Simulation summary

Compound, Space group, Case, Method, Remark, Result
bare C54-TiSi2(001) vs. a-SiO2 (4.1 OH/nm²), -, "initial uptake of (cyclopentadienyl)tris(dimethylamido)hafnium with no inhibitor, partial pressure of the precursor: 10 Pa", transition-state theory on optB88-vdW//r2SCAN+rVV10 (no better than guessing on published processes), "r2SCAN+rVV10 missed its lab check on sticking probabilities; first steps on ideal surfaces, not a film's selectivity; one patch of a glass that a learned potential made; the slab has a lower form; this approach missed its lab check on selectivity; uptake on TiSi2(001) may be too high", "decades of uptake selectivity, TiSi2(001) over SiO2, at 150 °C 0.0; decades of uptake selectivity, TiSi2(001) over SiO2, at 250 °C -0.1"
copper (Cu), Fm-3m, "adsorbed atomic O on the (100) surface, on unreconstructed stepped (9 -1 1) with 11.4 Å terraces and step edges parallel to [011], one O every 7.6 Å along the step direction", r2SCAN+rVV10 on rescaled PBEsol geometries, not checked against measurements; sensitive to the k-mesh; the binding is too near zero to tell its sign, "step-edge binding energy E_b (most favourable terrace site to most favourable step site, positive for attraction to the step) 0.00 eV; change in step line energy upon O segregation from the terrace to the step edge 0 meV/Å; log10 of the step-to-terrace site occupancy ratio (most stable site of each, dilute Boltzmann estimate at 25 °C) 0.0; log10 of the step-to-terrace site occupancy ratio (most stable site of each, dilute Boltzmann estimate at 200 °C) 0.0; log10 of the step-to-terrace site occupancy ratio (most stable site of each, dilute Boltzmann estimate at 400 °C) 0.0"
polar orthorhombic (Pca21) Hf0.5Zr0.5O2 with La on 3.12% of the cation sites and Ta on 3.12% of the cation sites, -, "stress-free, one quasi-random Hf15Zr15LaTaO64 cell, single domain, axis 1 the long one and 3 along the polarization as counted from fluorite", DFT (LDA), not checked against measurements, elastic constant C44 89 GPa; elastic constant C55 93 GPa; elastic constant C66 132 GPa
hexagonal boron nitride, -, "B-on-N antisite defect (B_N), at the measured lattice, charge -2, atom: B with 4 B at 1.59 to 1.87 Å, part of the defect", PBEsol ΔSCF on r2SCAN geometries, "such values missed their lab check, which had only other elements", "E_B(B 1s) − E_B(B 1s, perfect crystal) -8.15 eV"
gaseous CoHF2⁺, -, "quartet, rearranged, cation of: difluorohydridocobalt", ωB97X-D3(BJ), -, Co-H internuclear distance 2.809 Å; d_min(Co–F) 1.691 Å
4H-carborundum, -, "C-P pair (C_i–P_Si), 4H polytype, charge +1, spin 1, on the hexagonal site of Si, about Cs symmetry, nucleus: P with 4 C at 1.70 to 1.82 Å, part of the defect, 2.61 Å from the atom with the most spin", DD-PBE0 on HSE06 geometries, -, local spin population from Voronoi analysis 0.089 electrons
free-standing (001) slab of polar orthorhombic (Pca21) ZrO2 with 6 cation layers, -, "c as polar axis, positive polar surface decorated with F⁻ and negative one with H⁺, areal density 1 per 27 Å² each", PBEsol on r2SCAN+rVV10 geometries, not checked against measurements; sensitive to the arrangement of H, E_vac(P+ face) − E_vac(P− face) -0.19 eV
reaction of adsorbed cyclo[C(CHCH3)CHCHCHCHCH] with adsorbed O to adsorbed cyclo[C(CHCH2)CHCHCHCHCH] and OH on Mo(110), -, -, rev-vdW-DF2, not checked against measurements, reaction energy for separately adsorbed reactants and products 0.42 eV
a-InGaZnO4 at a low density of 5.24 g/cm³, -, "O atom (bonded to 2 Ga and 1 Zn; 3.87 Å from the defect) at an O vacancy holding one H (charge -1; as H on metal; the missing O was bonded to 1 Ga and 2 Zn; nearest metals Zn at 1.6 Å, Ga at 1.7 Å, Zn at 2.1 Å, Zn at 2.8 Å and Zn at 3.7 Å)", HSE06 on r2SCAN geometries, "such values missed their lab check; a learned potential made the glass; it may ionize in a larger cell; metals trap two of the electrons, and in HSE06 such forms are almost never as stable as charge +1", ¹⁷O QCC (C_Q) -5.00 MHz
a-HfO2 with an OH site density of 6.7 sites/nm², -, "pivalic acid adsorbed, simulation cell cross-section 1.19 nm²", transition-state theory on ωB97M-V//r2SCAN+rVV10, not checked against measurements; one patch of a glass that a learned potential made, Arrhenius activation energy for molecular desorption (250 °C) 1.51 eV; log10 k_des (k_des in s⁻¹) for desorption of the intact molecule at 150 °C 0.1; log10 k_des (k_des in s⁻¹) for desorption of the intact molecule at 250 °C 3.6; log10 k_des (k_des in s⁻¹) for desorption of the intact molecule at 350 °C 5.9; log10 k_des (k_des in s⁻¹) for desorption of the intact molecule at 450 °C 7.6
MnP-type nickel monosilicide, Pnma, Ni-on-Si antisite defect (Ni_Si), DFT-r2SCAN, not checked against measurements, "minimum principal component of the elastic dipole tensor (positive = expansive) -5.0 eV; intermediate principal elastic dipole component (sign convention: positive = expansive) -3.5 eV; highest principal component of the elastic dipole tensor, P_max (positive for expansion of the host) 2.4 eV"
gaseous Fe(CO)4(OH2), -, name: aquatetracarbonyliron, B2GP-PLYP-D3(BJ)//ωB97X-D3(BJ), not checked against measurements; the double hybrid and the other functionals disagree; spin-contaminated, electron affinity at the fixed neutral geometry -1.42 eV; AEA (anion consists of loosely bound fragments) 0.82 eV